Computed values

r²SCAN with semicore states gives an O atom (bonded to 3 Ga at 1.90 to 1.98 Å) in amorphous InGaZnO4 (cooled at 3 K/ps) (defect-free, quenched sample 3) (remark: such values missed their lab check; a learned potential made the glass) a quadrupole coupling C_Q of ¹⁷O of 3.41 MHz.